KAu(IO3)4 [P1]
functional: DFT-r2SCAN
electron DOS effective mass: 9.7 m0
effective density of states in the conduction band at 300 K: 7.6e+20 cm^-3
energy offset of the second conduction band from the first: 1.20 eV
hole mass: 7.0 m0
hole DOS effective mass: 9.2 m0
VB effective density of states at 300 K: 7e+20 cm^-3

LiSr2ReN4 [P21/m]
functional: DFT-r2SCAN
number of electrons in occupied 5d states per Re atom: 4.3
rhenium 5d band centre (filled states only, valence band top at zero): -4.10 eV
number of electrons in occupied 2p states per N atom: 4.3
nitrogen 2p band centre (filled states only, valence band top at zero): -2.08 eV

Nd2Fe2O3Se2 [I4/mmm]
functional: DFT-r2SCAN
maximum sphere-projected spin moment ms without 4f moments: 3.19 μ_B
energy of the most stable non-altermagnetic spin configuration with respect to the most stable altermagnetic one: -38 meV per magnetic atom

BNH3F3 [Pbca]
functional: r²SCAN+rVV10
energy above the hull (EAH): 0.0 meV atom⁻¹
cohesive energy Ec: 4.48 eV/atom
density ρ: 2.03 g/cm3
experiment: density = 1.864 g/cm³ (orthorhombic)

PdPt7Ge2Bi2 [I4/mmm]
functional: DFT-r2SCAN
shortest Pt–Ge bond length: 2.42 Å
shortest Pd–Pt bond length: 2.77 Å
shortest Pt–Bi bond length: 2.81 Å

Mg2Rh2IrZn5 [P4/mbm]
functional: DFT-r2SCAN
interband ε2 at 0.5 eV: 65
interband ε2 at 0.75 eV: 29
interband ε2 at 1 eV: 18
interband ε2 at 1.25 eV: 12
interband ε2 at 1.5 eV: 11
interband ε2 at 2 eV: 12

Mg4MnTe5 [I-4]
functional: r²SCAN+rVV10
modulus of elasticity in shear: 12.9 GPa
Young's modulus E: 34.8 GPa
Poisson's ratio ν: 0.35
density ρ: 3.98 g/cm3
bulk modulus −V(∂P/∂V): 39.5 GPa
universal elastic anisotropy (AU): 0.95

ZnGaAl [C2/m]
functional: DFT-r2SCAN
average atomic basin volume of zinc from Bader analysis: 16.7 Å^3
average atomic basin volume of gallium from Bader analysis: 19.2 Å^3
average atomic basin volume of aluminum from Bader analysis: 13.0 Å^3

Hf3Rh4Si4 [Immm]
functional: DFT-r2SCAN
interband ε2 at 3 eV: 15
interband ε2 at 5 eV: 8.9

Y4CuGa3 [P4/mmm]
functional: DFT-r2SCAN
ħω_p: 3.26 eV
rms electron group velocity at EF: 3.84 ×10⁵ m/s
product of electrical resistivity ρ and carrier mean free path λ: 19.9 ×10⁻¹⁶ Ω m²
lowest free-carrier plasma energy: 3.16 eV
ωp,max: 3.46 eV
figure of merit ρλ along the optimal transport axis: 19.3 ×10⁻¹⁶ Ω m²

SrNiScSe3 [Cmcm]
functional: DFT-r2SCAN
Sr 4d partial density of states at the Fermi level per eV per Sr atom: 0.030
Ni 3d partial density of states at the Fermi level per eV per Ni atom: 0.98
Sc 3d partial density of states at the Fermi level per eV per Sc atom: 0.17
Se 4p partial density of states at the Fermi level per eV per Se atom: 0.086

FrSbF6 [R-3]
functional: DFT-r2SCAN
energy spacing of the two uppermost valence bands: 0.00 eV